Calculated properties

LaAu6Zn6 in Immm | r2SCAN | elastic stiffness constant C11: 158 GPa | elastic stiffness constant C12: 86.2 GPa | elastic stiffness constant C13: 73.7 GPa | elastic stiffness constant C22: 199 GPa | elastic stiffness constant C23: 88.6 GPa | elastic stiffness constant C33: 139 GPa
AcCaPH2 in Cmcm | r2SCAN shifted to the HSE06 gap | refractive index n along [100] at λ = 589 nm: 3.31 | refractive index along the b axis at 589 nm: 3.41 | refractive index along the c axis at 589 nm: 3.21